1. Li<sub>3</sub>PoO<sub>3</sub>(OH) [P2<sub>1</sub>/m]: r2SCAN shifted to the HSE06 gap with spin–orbit coupling refractive index at 589 nm nearly normal to the ab plane 1.87, n<sub>b</sub>(589 nm) 1.96, refractive index for 589 nm light polarised at an angle of 5° to the a-axis 1.96
2. Bi<sub>3</sub>AuO<sub>6</sub> [Cmc2<sub>1</sub>]: r2SCAN shifted to the HSE06 gap RI at 589 nm (along a) 2.65, n<sub>b</sub>(589 nm) 2.46, refractive index n<sub>c</sub> at 589 nm 2.39
3. C<sub>13</sub>H<sub>17</sub>ClN<sub>2</sub>O [P-1]: r2SCAN+rVV10 shifted to the HSE06 gap principal refractive index at 589 nm (axis inclined 35° to c) 1.61, refractive index for 589 nm light polarised at an angle of 8° to the a-axis 1.74, refractive index at 589 nm for light polarized at 18° to b 1.84
4. NaHgCrCl<sub>6</sub> [P-31c]: r2SCAN+U+rVV10 shifted to the HSE06 gap refractive index at 589 nm (E ⊥ c) 1.98, refractive index n<sub>c</sub> at 589 nm 1.91
5. Fr<sub>2</sub>CaI<sub>2</sub>Cl<sub>2</sub> [I4/mmm]: r2SCAN shifted to the HSE06 gap with spin–orbit coupling refractive index at 589 nm (E ⊥ c) 1.78, refractive index n<sub>c</sub> at 589 nm 1.82
6. Cs2NpB2O7 [C2/c]: r2SCAN shifted to the HSE06 gap refractive index at 589 nm nearly normal to the bc plane 1.72, principal refractive index at 589 nm (axis inclined 4° to c) 1.76, n<sub>b</sub>(589 nm) 1.78
7. Li<sub>2</sub>Np<sub>2</sub>VS<sub>6</sub> [C2/m]: r2SCAN shifted to the HSE06 gap refractive index at 589 nm normal to the ab plane 2.41, RI at 589 nm (along a) 3.75, n<sub>b</sub>(589 nm) 4.00
8. FeP<sub>3</sub>O<sub>9</sub> [P-1]: r2SCAN+U shifted to the HSE06 gap refractive index at 589 nm for light polarized at 30° to b 1.67, refractive index for 589 nm light polarised at an angle of 34° to the a-axis 1.71, principal refractive index at 589 nm (axis inclined 48° to c) 1.80
9. RbTlAgF<sub>3</sub> [P2<sub>1</sub>/m]: r2SCAN shifted to the HSE06 gap refractive index for 589 nm light polarised at an angle of 4° to the a-axis 1.87, n<sub>b</sub>(589 nm) 2.19, refractive index at 589 nm nearly normal to the ab plane 2.38
10. ottemannite Sn<sub>2</sub>S<sub>3</sub> [Pnma]: r2SCAN+rVV10 shifted to the HSE06 gap RI at 589 nm (along a) 3.23, n<sub>b</sub>(589 nm) 3.29, refractive index n<sub>c</sub> at 589 nm 3.52
11. RbZrCl<sub>5</sub> [C2/c]: r2SCAN+rVV10 shifted to the HSE06 gap principal refractive index at 589 nm (axis inclined 5° to c) 1.81, n<sub>b</sub>(589 nm) 1.92, refractive index at 589 nm nearly normal to the bc plane 1.92
12. Sr<sub>3</sub>(PO<sub>4</sub>)<sub>2</sub> [Cmce]: r2SCAN shifted to the HSE06 gap RI at 589 nm (along a) 1.64, n<sub>b</sub>(589 nm) 1.62, refractive index n<sub>c</sub> at 589 nm 1.64
13. Sr<sub>8</sub>AuBi<sub>5</sub> [I-4]: r2SCAN+rVV10 shifted to the HSE06 gap refractive index at 589 nm (E ⊥ c) 3.47, refractive index n<sub>c</sub> at 589 nm 3.10
14. LiBaNpTe3 [Cmcm]: r2SCAN+rVV10 shifted to the HSE06 gap RI at 589 nm (along a) 2.66, n<sub>b</sub>(589 nm) 2.77, refractive index n<sub>c</sub> at 589 nm 2.91
15. RbInH2 [Cmcm]: r2SCAN shifted to the HSE06 gap RI at 589 nm (along a) 2.05, n<sub>b</sub>(589 nm) 2.12, refractive index n<sub>c</sub> at 589 nm 3.54
16. BiScO<sub>3</sub> [Pnma]: r2SCAN shifted to the HSE06 gap with spin–orbit coupling RI at 589 nm (along a) 2.52, n<sub>b</sub>(589 nm) 2.55, refractive index n<sub>c</sub> at 589 nm 2.59
17. C<sub>6</sub>H<sub>4</sub>CdN<sub>4</sub>S<sub>2</sub> [P2<sub>1</sub>/m]: r2SCAN+rVV10 shifted to the HSE06 gap principal refractive index at 589 nm (axis inclined 18° to c) 1.70, n<sub>b</sub>(589 nm) 1.82, refractive index for 589 nm light polarised at an angle of 33° to the a-axis 2.22
18. C<sub>16</sub>H<sub>15</sub>ClN<sub>2</sub>OS [P-1]: r2SCAN+rVV10 shifted to the HSE06 gap refractive index at 589 nm for light polarized at 40° to b 1.67, principal refractive index at 589 nm (axis inclined 27° to c) 1.94, refractive index at 589 nm for light polarized at 53° to b 1.97
19. CoFeAlO<sub>4</sub> [P4<sub>1</sub>]: r2SCAN+U shifted to the HSE06 gap refractive index at 589 nm (E ⊥ c) 2.17, refractive index n<sub>c</sub> at 589 nm 2.16
20. PbCd<sub>2</sub>F<sub>6</sub> [C2/m]: r2SCAN shifted to the HSE06 gap RI at 589 nm (along a) 1.60, n<sub>b</sub>(589 nm) 1.61, refractive index at 589 nm normal to the ab plane 1.62
21. Tl2NiPu3O12 [C2/m]: r2SCAN shifted to the HSE06 gap refractive index for 589 nm light polarised at an angle of 14° to the a-axis 2.51, n<sub>b</sub>(589 nm) 2.62, principal refractive index at 589 nm (axis inclined 44° to c) 2.94
22. AgSeO4 [P-1]: r2SCAN shifted to the HSE06 gap refractive index at 589 nm for light polarized at 52° to b 2.00, principal refractive index at 589 nm (axis inclined 38° to c) 2.16, refractive index at 589 nm for light polarized at 43° to b 5.25
23. Na<sub>3</sub>H<sub>2</sub>F [P-3m1]: r2SCAN shifted to the HSE06 gap refractive index at 589 nm (E ⊥ c) 1.58, refractive index n<sub>c</sub> at 589 nm 1.56
24. C5H3CuN5O2 [C2/c]: r2SCAN+rVV10 shifted to the HSE06 gap refractive index at 589 nm nearly normal to the ab plane 1.72, n<sub>b</sub>(589 nm) 1.74, refractive index for 589 nm light polarised at an angle of 5° to the a-axis 2.19
25. K<sub>2</sub>TcI<sub>4</sub>Cl<sub>2</sub> [C2/m]: r2SCAN+rVV10 shifted to the HSE06 gap refractive index for 589 nm light polarised at an angle of 29° to the a-axis 2.23, principal refractive index at 589 nm (axis inclined 10° to c) 2.76, n<sub>b</sub>(589 nm) 2.94
26. C10H10FNO3S [P-1]: r2SCAN+rVV10 shifted to the HSE06 gap refractive index for 589 nm light polarised at an angle of 40° to the a-axis 1.59, refractive index at 589 nm for light polarized at 48° to b 1.86, principal refractive index at 589 nm (axis inclined 4° to c) 2.02
27. Sr2GeS4 [Pnma]: r2SCAN+rVV10 shifted to the HSE06 gap RI at 589 nm (along a) 2.10, n<sub>b</sub>(589 nm) 2.10, refractive index n<sub>c</sub> at 589 nm 2.13
28. Sr<sub>2</sub>CeSnO<sub>6</sub> [P2<sub>1</sub>/c]: r2SCAN shifted to the HSE06 gap principal refractive index at 589 nm (axis inclined 16° to c) 1.99, n<sub>b</sub>(589 nm) 1.99, refractive index for 589 nm light polarised at an angle of 19° to the a-axis 2.00
29. C<sub>24</sub>H<sub>26</sub>N<sub>4</sub>S<sub>2</sub> [P-1]: r2SCAN+rVV10 shifted to the HSE06 gap principal refractive index at 589 nm (axis inclined 48° to c) 1.61, principal refractive index at 589 nm (axis inclined 44° to c) 1.99, refractive index for 589 nm light polarised at an angle of 43° to the a-axis 2.65
30. Ca2MoO6Ti [No. 14]: r2SCAN+U shifted to the HSE06 gap refractive index for 589 nm light polarised at an angle of 40° to the a-axis 2.34, refractive index at 589 nm nearly normal to the ab plane 2.46, refractive index at 589 nm for light polarized at 40° to b 2.77
31. Ba<sub>2</sub>AsN<sub>2</sub> [C2/m]: r2SCAN+rVV10 shifted to the HSE06 gap principal refractive index at 589 nm (axis inclined 5° to c) 2.05, refractive index at 589 nm nearly normal to the bc plane 3.41, n<sub>b</sub>(589 nm) 3.50
32. KCd(OCN)<sub>3</sub> [Pnma]: r2SCAN shifted to the HSE06 gap RI at 589 nm (along a) 1.70, n<sub>b</sub>(589 nm) 1.50, refractive index n<sub>c</sub> at 589 nm 1.81